## tetragonal HfO2 (hafnium oxide) [No. 137], -0.5% biaxial strain in the (001) plane
PET-MAD-S 1.6+D3(BJ) (machine-learned potential) results
elastic strain energy: 1.063 meV/atom
average in-plane stress (tensile positive): -3.116 GPa

## orthorhombic Ca2AgSn [No. 38]
revPBE+D3(BJ) results
average DOS within approximately ±0.2 eV of the Fermi level: 0.476 states/eV per atom
mean Fermi velocity ⟨v_F⟩: 4.375 10⁵ m/s

## rhombohedral Mg3Al2O6 [No. 160]
rigid-ion Morse (force field) results
G_Hill: 31.09 GPa
Young's modulus (Voigt–Reuss–Hill average): 87.97 GPa
stiffness matrix element C11: 216.4 GPa
stiffness matrix element C12: 184.4 GPa
stiffness matrix element C13: 113.7 GPa
stiffness matrix element C33: 292.8 GPa

## rhombohedral Zn5S2Se2Te [No. 160], +1.6% biaxial strain in the (0001) plane
DFT (PBEsol) results
calculated E_g^dir: 0.399 eV

## tetragonal CaAgCoAs2 [No. 119], -0.5% biaxial strain in the (001) plane
optB88-vdW results
calculated electronic band gap: 0.00 eV

## PbZnSe2 [P3m1]
DFT (PBEsol) results
wavenumber of the lowest-lying optical phonon at the Brillouin zone centre (negative if imaginary): 20.84 cm^-1

## β-indium(III) selenide
PBE+D3(BJ) results
volumetric mass density: 6.210 g/cm³
average distance from each atom to its closest neighbor: 2.721 Å
cell parameter a: 3.979 Å
unit-cell parameter c: 27.30 Å
average distance from the In site to its 6 nearest neighbors: 2.807 Å
expt.: a = 4.025, c = 28.762 Å (α (rhombohedral, R)); In2Se3 (orthorhombic): density 5.67 g/cm³

## rock-salt scandium nitride
DFT (PBEsol) results
total DOS at the Fermi energy: 0.027 states/eV per atom

## monoclinic In2GaAlN4 [No. 4]
GFN1-xTB (tight binding) results
remark: without LO-TO splitting
maximum zone-center phonon frequency (no LO-TO splitting): 492 cm^-1

## monoclinic Mn3Fe4Co [No. 12], +1% uniaxial strain along [100]
DFT (PBEsol) results
cell parameter a: 7.949 Å
unit-cell edge length b: 5.507 Å
unit-cell parameter c: 5.613 Å
volumetric mass density: 8.522 g/cm³
average distance from each atom to its closest neighbor: 2.418 Å
shortest Fe–neighbor distance in the first coordination shell: 2.418 Å

## tetragonal Na2Pb2Cl3I3 [No. 115], at 1 GPa
PBEsol+D3(BJ) results
hole effective mass m_h* harmonically averaged over directions: 0.569 m_0

## PbO, sheet, +1.2% uniaxial strain in its plane, at right angles to a shortest lattice vector
HSE03 results
E_vac − E_CBM: 1.79 eV

## orthorhombic MgGeO2 [No. 38]
PBE+D3(BJ) results
effective mass of electrons: 0.34 m_0

## rhombohedral ScAlO3 (scandium aluminate) [No. 161], -3.6% uniaxial strain along [0001]
GW (G0W0 from PBE) results
calculated electronic band gap: 7.10 eV

## rutile (titanium dioxide), +1% uniaxial strain along [001]
DFT (LDA) results
elastic strain energy: 1.229 meV/atom
σ_uniaxial (tensile > 0): 3.994 GPa

## rhombohedral InGaO2 [No. 160]
LDA (VWN) results
remark: doubtful: the gap is so narrow that the bands may be crossed or inverted
calculated electronic band gap: 0.12 eV